DFT results

Y₅SnS₄ (I4/m) was studied in DFT-r2SCAN, where its ΔHf equals -1.99 eV/atom.
Within DFT (LDA), TlAgMnSnBr₆ (R3) (remark: doubtful: it includes the strain energy of another functional's geometry) is found to have a ΔHf of -0.78 eV/atom.
Ba2Al4Si3Ge (C222) was studied in DFT-r2SCAN, where its DOS within ~0.4 eV of EF equals 0.303 states/eV per atom.
A neutral Ga-on-Pd antisite defect (Ga_Pd) in Y₂Pt₃PdGa₂ (P3m1) (relative to the pure elements, supercell of 32 atoms) was studied in DFT-r2SCAN, where its defect formation energy equals 0.47 eV.
Within r²SCAN+D3(BJ), a 2D sheet of Bi₂Sb₂STe₅ (P2/m) (2-layer stack) is found to have a CBM effective mass of 0.11 m0.
Within HISS, the (11-20) surface of SrNiTeO6 (P312) (7.5 Å film) (remark: doubtful: the cells may be in different spin or electronic states, so their differences needn't come from the stated change) is found to have a valence band maximum below the vacuum level of 8.22 eV.
a (001)-oriented Zr₂RhAu₆ surface (C2/m) (t_film = 18.7 Å) was studied in vdW-DF2, where its DOS within ~0.2 eV of EF equals 0.485 states/eV per atom.
MgB₄ (Pnma) was studied in HSE12s, where its theoretical band gap equals 0.60 eV.
Ru-site Pt (Pt_Ru) in post-perovskite CaRuO₃ (on 1 of 6 sublattice sites) was studied in DFT-PBEsol, where its DOS within ~0.4 eV of EF equals 0.618 states/eV per atom.
a (110)-oriented Fr₄HfTe₄ surface (I4̄2m) (t_film = 10.9 Å) was studied in DFT-PBEsol, where its electron affinity χ equals 2.03 eV.
The (10-10) surface of RbNiBr3 (P63/mmc) (6.3 Å film) was studied in SevenNet-l3i5 (machine-learned potential) (remark: not the ground state), where its specific surface energy equals 0.06 J/m^2.
Within MACE-MPA-0 (machine-learned potential), a (100)-oriented SrIrSi surface (P4/nmm) (t_film = 10.2 Å) is found to have a specific surface energy of 0.95 J/m^2.
Ca-site Y (Y_Ca) in LiCaCl₃ (R3c) (on 1 of 6 sublattice sites) was studied in DFT-r2SCAN, where its M_tot per cell equals 1 Bohr magnetons and its largest single-site spin moment (m_max) equals 0.503 Bohr magnetons.
Within optB88-vdW, Hg2ZnS3 (Cmc21) (remark: doubtful: the gap is so narrow that the bands may be inverted) is found to have a CBM effective mass of 0.03 m0.
a (110)-oriented Y₂AuAg₃ surface (P4mm) (t_film = 7.8 Å) was studied in DFT-r2SCAN, where its DOS within ~0.2 eV of EF equals 0.688 states/eV per atom.
PtCu (Pmc2₁) was studied in CHGNet 0.3.0 (machine-learned potential), where its mean atomic volume equals 13.9 Å³ per atom.
a (110)-oriented K₃Sb₂ surface (C2/c) (t_film = 12.9 Å) was studied in DFT-PBEsol, where its work function Φ equals 2.42 eV.
Within r²SCAN+D3(BJ), As-site Sn (Sn_As) (site 2 of 6) in In₄Ga₃As₆Sb (Cm) (on 1 of 18 sublattice sites) is found to have a theoretical E_LUMO − E_HOMO of 0.000 eV.
A film with its surfaces parallel to the (100) planes of SrTeO₄ (t ≈ 8 Å, outermost O atoms replaced with S) was studied in HISS, where its theoretical minimum direct energy gap equals 0.441 eV.
Within DFT-HSE06, a (001)-oriented FePt₂ surface (I4/mmm) (t_film = 22.6 Å) (remark: doubtful: it includes the strain energy of another functional's geometry) is found to have a specific surface energy of 1.46 J/m^2.
Within PET-OMat-S+D3(BJ) (machine-learned potential), In₆TeS₂Se₃ (P3m1) is found to have a VRH shear modulus G of 14.90 GPa, a VRH-averaged elastic modulus E of 37.98 GPa, a second-order elastic constant C11 of 63.69 GPa, a second-order elastic constant C12 of 22.12 GPa, a second-order elastic constant C13 of 14.46 GPa and a second-order elastic constant C33 of 36.01 GPa.
Within r²SCAN+D3(BJ), a 2D sheet of Zr₂Sn₃S₇Se₃ (Cm) (1L) is found to have an energy of cleavage of 0.30 J/m^2.
Within DFT-r2SCAN, a (110)-oriented Sc₄Rh₃Cu surface (P4/mmm) (t_film = 4.5 Å) is found to have a DOS within ~0.2 eV of EF of 0.505 states/eV per atom.
Within DFT-PBEsol, Sc₃InN₂ (P6₃/mmc) is found to have a ΔHf of -1.58 eV/atom.